dehydroxylated α-quartz SiO2(0001) with siloxane bridges, etch step (*O)3SiF + HF(g) + H2O(g) → (*O)2SiF2 + *OH + H2O(g) (HF breaking the Si-O back bond, with H2O as the proton's relay; once the site has reacted with 1 HF), 1.44 nm² surface cell; HSE06-D3(BJ)//r²SCAN+rVV10 (remark: one edge is a state of the slab's back); calculated HOMO–LUMO gap of the thin slab before the step, including surface states: 7.43 eV; HOMO level of the slab before the etch step (E_vac = 0): -9.56 eV; vacuum-referenced lowest unoccupied eigenvalue of the slab prior to the step: -2.13 eV; calculated electronic gap of the thin product slab (surface states included, no gas-phase products present): 7.37 eV; highest occupied energy level of the slab relative to vacuum after the reaction step and removal of any gaseous product: -9.47 eV; slab LUMO energy vs. vacuum after reaction, with any gas-phase product removed: -2.10 eV
monoclinic HfO2, Pb_Hf defect, charge -1, spin 1/2, about C1 symmetry, nucleus: O with 2 Hf at 1.99 to 2.08 Å and 1 Pb at 2.18 Å, 2.18 Å from the atom with the most spin; PBEsol on HSE06 geometries (remark: this charge is never the stable one); isotropic hyperfine interaction with the oxygen-17 nucleus: -52.4 MHz; A_dip(¹⁷O) (A∥ = A_iso + 2A_dip): -14.0 MHz; ¹⁷O quadrupolar coupling constant C_Q: -2.52 MHz; local spin population from Voronoi analysis: 0.091 electrons